Calculated properties

We ran r2SCAN on SrRh$_6$As$_4$ [P-6m2] and found that its lightness (L*) is 77, its CIE 1976 a* coordinate is -3, its CIELAB b* (+ yellow, − blue) is 0.00 and its C*$_{ab}$ is 3.

We ran r2SCAN on Y$_2$RhCu [Amm2] and found that its lightness (L*) is 78, its CIE 1976 a* coordinate is 0.00, its CIELAB b* (+ yellow, − blue) is 1 and its C*$_{ab}$ is 1.

We ran r2SCAN on In$_3$Sn [P4/mmm] and found that its lightness (L*) is 95, its CIE 1976 a* coordinate is 0.00, its CIELAB b* (+ yellow, − blue) is 0.00 and its C*$_{ab}$ is 1.

We ran r2SCAN on ScMnFeC$_2$ [I-4m2] and found that its lightness (L*) is 76, its CIE 1976 a* coordinate is 0.00, its CIELAB b* (+ yellow, − blue) is 2 and its C*$_{ab}$ is 2.

When Sc$_5$Ni$_2$PtIn$_2$ [P4/mbm] is calculated with r2SCAN, the lightness (L*) is 76, the CIE 1976 a* coordinate is 3, the CIELAB b* (+ yellow, − blue) is -1 and the C*$_{ab}$ is 3.

We ran r2SCAN+rVV10 on Ag$_2$InSnTe$_4$ [I-42m] and found that its lightness (L*) is 59, its CIE 1976 a* coordinate is -1, its CIELAB b* (+ yellow, − blue) is -3 and its C*$_{ab}$ is 3.

We ran r2SCAN on ZrAu$_4$In [Cmmm] and found that its lightness (L*) is 79, its CIE 1976 a* coordinate is -3, its CIELAB b* (+ yellow, − blue) is 2 and its C*$_{ab}$ is 4.

When Au$_6$ZnBi [P4/mmm] is calculated with r2SCAN, the lightness (L*) is 86, the CIE 1976 a* coordinate is 3, the CIELAB b* (+ yellow, − blue) is 5 and the C*$_{ab}$ is 5.

When NiCuZn [I4mm] is calculated with r2SCAN, the lightness (L*) is 81, the CIE 1976 a* coordinate is 1, the CIELAB b* (+ yellow, − blue) is 3 and the C*$_{ab}$ is 3.

When Ba$_3$Pt$_2$Zn$_9$ [Immm] is calculated with r2SCAN, the lightness (L*) is 77, the CIE 1976 a* coordinate is 4, the CIELAB b* (+ yellow, − blue) is 4 and the C*$_{ab}$ is 6.

We ran r2SCAN+rVV10 on Y$_3$AsTe$_2$ [Immm] and found that its lightness (L*) is 51, its CIE 1976 a* coordinate is -2, its CIELAB b* (+ yellow, − blue) is -8 and its C*$_{ab}$ is 8.

We ran r2SCAN on AgSnNb$_2$S$_4$ [P-3m1] and found that its lightness (L*) is 65, its CIE 1976 a* coordinate is 6, its CIELAB b* (+ yellow, − blue) is -3 and its C*$_{ab}$ is 7.

When Mg$_2$Zr$_3$Rh$_3$ [P6$_3$/mcm] is calculated with r2SCAN, the lightness (L*) is 81, the CIE 1976 a* coordinate is 1, the CIELAB b* (+ yellow, − blue) is 3 and the C*$_{ab}$ is 3.

We ran r2SCAN on HfTiRh [I4mm] and found that its lightness (L*) is 82, its CIE 1976 a* coordinate is -4, its CIELAB b* (+ yellow, − blue) is 6 and its C*$_{ab}$ is 7.

We ran r2SCAN on NbZnAl [Imma] and found that its lightness (L*) is 77, its CIE 1976 a* coordinate is 0.00, its CIELAB b* (+ yellow, − blue) is 0.00 and its C*$_{ab}$ is 0.00.

When ZrTe3 [P21/m] is calculated with r2SCAN+rVV10, the lightness (L*) is 67, the CIE 1976 a* coordinate is 3, the CIELAB b* (+ yellow, − blue) is 2 and the C*$_{ab}$ is 4.

We ran r2SCAN on MgInGa$_6$ [Pmm2] and found that its lightness (L*) is 92, its CIE 1976 a* coordinate is 0.00, its CIELAB b* (+ yellow, − blue) is 0.00 and its C*$_{ab}$ is 1.

When Y$_3$HfNi$_8$ [R3m] is calculated with r2SCAN, the lightness (L*) is 84, the CIE 1976 a* coordinate is 2, the CIELAB b* (+ yellow, − blue) is 6 and the C*$_{ab}$ is 7.

When ZrTi$_2$Pt$_9$ [P4/mmm] is calculated with r2SCAN, the lightness (L*) is 83, the CIE 1976 a* coordinate is 0.00, the CIELAB b* (+ yellow, − blue) is 0.00 and the C*$_{ab}$ is 0.00.

We ran r2SCAN on HfFeNi$_4$ [F-43m] and found that its lightness (L*) is 83, its CIE 1976 a* coordinate is 4, its CIELAB b* (+ yellow, − blue) is 10 and its C*$_{ab}$ is 11.

When Ba$_2$Pd$_2$Al [R-3m] is calculated with r2SCAN+rVV10, the lightness (L*) is 71, the CIE 1976 a* coordinate is 8, the CIELAB b* (+ yellow, − blue) is 0.00 and the C*$_{ab}$ is 8.

We ran r2SCAN on CuAl [P4/nmm] and found that its lightness (L*) is 87, its CIE 1976 a* coordinate is 1, its CIELAB b* (+ yellow, − blue) is -2 and its C*$_{ab}$ is 2.

We ran r2SCAN+U on V$_4$O$_9$ [Pnma] and found that its lightness (L*) is 50, its CIE 1976 a* coordinate is -3, its CIELAB b* (+ yellow, − blue) is 0.00 and its C*$_{ab}$ is 3.

When Cs2Ag2Br5 [P4/mmm] is calculated with r2SCAN+rVV10, the lightness (L*) is 27, the CIE 1976 a* coordinate is 10, the CIELAB b* (+ yellow, − blue) is -7 and the C*$_{ab}$ is 12.

When MgBi$_2$ [Cmcm] is calculated with r2SCAN+rVV10, the lightness (L*) is 81, the CIE 1976 a* coordinate is 2, the CIELAB b* (+ yellow, − blue) is 0.00 and the C*$_{ab}$ is 2.

When Mg2PdGa3 [Pmm2] is calculated with r2SCAN, the lightness (L*) is 89, the CIE 1976 a* coordinate is -2, the CIELAB b* (+ yellow, − blue) is 1 and the C*$_{ab}$ is 2.

When Ba$_3$PdAu [C2/m] is calculated with r2SCAN, the lightness (L*) is 67, the CIE 1976 a* coordinate is 2, the CIELAB b* (+ yellow, − blue) is 0.00 and the C*$_{ab}$ is 2.

We ran r2SCAN on Nb$_4$CuC$_2$S [P-6m2] and found that its lightness (L*) is 76, its CIE 1976 a* coordinate is 2, its CIELAB b* (+ yellow, − blue) is 1 and its C*$_{ab}$ is 2.

We ran r2SCAN on TiFeCo$_2$ [P4/mmm] and found that its lightness (L*) is 79, its CIE 1976 a* coordinate is 0.00, its CIELAB b* (+ yellow, − blue) is 0.00 and its C*$_{ab}$ is 0.00.

We ran r2SCAN on LaRhCuAl$_5$ [Imm2] and found that its lightness (L*) is 81, its CIE 1976 a* coordinate is -2, its CIELAB b* (+ yellow, − blue) is 2 and its C*$_{ab}$ is 3.

We ran r2SCAN on Pd$_8$Se [I4/mmm] and found that its lightness (L*) is 87, its CIE 1976 a* coordinate is 0.00, its CIELAB b* (+ yellow, − blue) is 5 and its C*$_{ab}$ is 5.

We ran r2SCAN on Zr$_4$Ti$_3$ [P6$_3$/m] and found that its lightness (L*) is 83, its CIE 1976 a* coordinate is 0.00, its CIELAB b* (+ yellow, − blue) is 0.00 and its C*$_{ab}$ is 0.00.